[PBE0-D3(BJ)//ωB97X-D3(BJ)] Cl atom elimination from SnClBr upon gas-phase electron capture to leave the SnBr⁻ anion (remark: not checked against measurements): minimum energy thermochemically required for the reaction at 0 K = 2.44 eV
[harmonic transition-state theory on r2SCAN+rVV10//rev-vdW-DF2] Langmuir–Hinshelwood step NH3* + O* → NH2* + OH* on the Si-terminated (10-11) plane of hexagonal-phase MoSi2 (remark: the same calculation in rev-vdW-DF2 missed its lab check on barriers): log10(k_rev/s⁻¹) at 300 °C, per site at unit coverages = 8.6
[ωB97X-D3(BJ)] gaseous GeMeBr3, name: tribromo(methyl)germane: Hirshfeld partial charge on germanium = 0.36 e, q_Hirshfeld(CH₃) = -0.01 e, Hirshfeld charge per Br atom = -0.12 e
[B2GP-PLYP-D3(BJ)//ωB97X-D3(BJ)] gaseous CF2BrCF2Br, name: 1,2-dibromotetrafluoroethane: vertical ionization potential = 11.16 eV, adiabatic IP = 10.52 eV